1. unsupported 8-cation-layer (101) slab cleaved from ferroelectric o-ZrO2 (Pca21), polar along c, F⁻ addition (positive face) paired with O-to-F exchange (negative face), 1 of each per cell, in-plane area 37 Å²: r2SCAN+rVV10 (remark: not checked against measurements) avg. bond length (cation layer no. 1 from the +P surface) 2.075 Å, avg. bond length (cation layer no. 2 from the +P surface) 2.168 Å, avg. bond length (cation layer no. 3 from the +P surface) 2.160 Å, avg. bond length (cation layer no. 4 from the +P surface) 2.150 Å, avg. bond length (cation layer no. 5 from the +P surface) 2.146 Å, avg. bond length (cation layer no. 6 from the +P surface) 2.147 Å
2. first TS on the Si–O cleavage pathway for attack of H3PO4 together with H3O⁺ on the SiO2 model cluster Si(OSiH3)2(OH)-OSiH3 in water, 3 further explicit waters, etchant at 1 mol/L, its parts already together, associative path; at this point: Si-O forms: ωB97M-V/SMD//B3LYP-D4 Wiberg bond index (WBI) for the Si-O bond to the departing group 0.73, IAO atomic charge at the Si centre 1.89 e, leaving O atom charge (IAO) -1.00 e, Wiberg bond order (WBO) of the forming silicon–oxygen bond 0.26
3. HF on clean TaC(100), molecular adsorbate, areal density 0.78 nm⁻²: vdW-DF2 (remark: at best metastable, as a reacted form is lower in r2SCAN+rVV10) length of the shortest adsorbate-to-surface F-Ta bond 2.62 Å
4. 3R-MoS2, Fe replacing Mo, chemical potentials referenced to the elemental phases: r2SCAN+rVV10 with HSE06 band edges (remark: not checked against measurements) midgap formation energy 3.51 eV, ground-state defect charge for EF − EV = Eg/2 -1 e
5. InGaZnO4 (amorphous, low density, 5.24 g/cm³), O atom (bonded to 1 In, 1 Ga and 2 Zn; to 1 In, 1 Ga and 1 Zn without the defect; 3.10 Å from the defect) at interstitial H (charge -1; as H on metal; nearest metals Zn at 1.7 Å, Zn at 1.8 Å, Ga at 3.3 Å, In at 3.5 Å and In at 3.6 Å): HSE06 on r2SCAN geometries (remark: such values missed their lab check; a learned potential made the glass; usually not the lowest form at this charge; includes a lasting rearrangement of the glass) ¹⁷O QCC (C_Q) -3.12 MHz
6. clean NiSi(010) (Pnma setting, b the shortest axis), N atom (bonded to 2 C and Si) of intact adsorbed SiH2(NMe2)2, areal coverage of 0.89 per square nanometer: r2SCAN on r2SCAN+rVV10 geometries (remark: the thin slab distorts; the surface is metastable, as it has a lower form) Bader atomic charge q(N) in the electronic ground state -1.58 e
7. an isolated pair of neutral Y and W atoms, lowest electronic state found, relative to the separate atoms: scalar-relativistic MP2 (remark: not checked against measurements; lacks spin-orbit coupling, which matters here; less sure, as one determinant describes the pair poorly) interatomic potential energy U(r) at r = 2 Å -1.632 eV, interatomic potential energy U(r) at r = 2.2 Å -1.267 eV
8. amorphous In-Ga-Zn-O (In:Ga:Zn = 1:1:2), Zn atom (bonded to 4 O; 2.27 Å from the defect) at interstitial H (charge -1; as H on metal; nearest metals Zn at 1.7 Å, In at 1.9 Å, Zn at 2.3 Å, Zn at 2.9 Å and Ga at 3.1 Å): r2SCAN (remark: such values missed their lab check; a learned potential made the glass; usually not the lowest form at this charge; includes a lasting rearrangement of the glass) electric quadrupole interaction constant C_Q(⁶⁷Zn) -28.3 MHz, electric-field-gradient (EFG) asymmetry η 0.82
9. Pt(MeCp)Me3 adsorbed on fluorinated monoclinic HfO2(001), with 7.6 bridging F per nm², molecular adsorbate, areal density 0.95 nm⁻²: HSE06-D3//r2SCAN+rVV10 (remark: not checked against measurements; one of several forms of this termination; the surface is metastable, as it has a lower form) E_slab+ads − E_slab − E_ads,free -1.06 eV
10. reaction Ta(N(CH3)2)(NH2)* → Ta(N(CH3)2)(NH)* + H* on N-terminated ε-TaN(10-11): harmonic transition-state theory on r2SCAN+rVV10//rev-vdW-DF2 (remark: the same calculation in rev-vdW-DF2 missed its lab check on barriers) log10 of the rate constant of the forward reaction in s⁻¹ at 200 °C 6.9, log10 of the rate constant of the forward reaction in s⁻¹ at 300 °C 8.2, log10 of the rate constant of the forward reaction in s⁻¹ at 400 °C 9.1, log10 of the reverse rate constant in s⁻¹ at 300 °C, per site at unit coverages -2.2
11. gas-phase dissociative ionization e⁻ + Ni(CO)3(py) → Ni(CO)3 + pyridine⁺ + 2 e⁻, py: pyridine: ωB97M-V//ωB97X-D3(BJ) (remark: not checked against measurements; the double hybrid and the other functionals disagree) minimum energy thermochemically required for the reaction at 0 K 9.77 eV
12. the reaction CO2* → CO* + O* on Si-terminated MnP-type RhSi(011) (axes b < a < c): r2SCAN+rVV10//rev-vdW-DF2 (remark: the same calculation in rev-vdW-DF2 missed its lab check) ETS − EIS, with the adsorbed reactant as initial state 0.70 eV, energy of the activated complex relative to the reactant in the gas phase -0.21 eV
13. near-interfacial V_O defect (neighbor substitution: 2 Hf → 2 La) in the all-amorphous HfO2/In2O3 heterostructure, a-HfO2 side of interface 1, d = 1.0 Å: r2SCAN (remark: one site in one model; a lower structure may be missing; not checked against measurements) passivation reaction energy (negative if exothermic) exchanging atoms with double hcp La and hcp Hf (Fermi level at mid-gap of amorphous In2O3) 5.44 eV
14. reaction Rh(cod)* → Rh* + cod* on Rh(211), cod: 1,5-cyclooctadiene: r2SCAN+rVV10//rev-vdW-DF2 (remark: the same calculation in rev-vdW-DF2 missed its lab check; DFT didn't follow the whole path; the slab's lower magnetic state isn't used) ETS − EIS, with the adsorbed reactant as initial state 1.39 eV
15. gas-phase dissociative attachment (e + C2H5Cl → CH3 + CH2Cl⁻), parent molecule: chloroethane: ωB97M-V//ωB97X-D3(BJ) (remark: not checked against measurements) minimum energy thermochemically required for the reaction at 0 K 3.12 eV
16. gaseous VI3, name: vanadium triiodide: binary-encounter-Bethe (BEB) theory on Hartree-Fock orbitals with an ωB97M-V threshold (remark: not checked against measurements; its ionization threshold is unsure; Hartree-Fock's electronic state may differ from DFT's) maximum of the total ionization cross section σ_ion(E) for electron collisions 18.1 Å², electron energy at the peak of the ionisation cross section 56 eV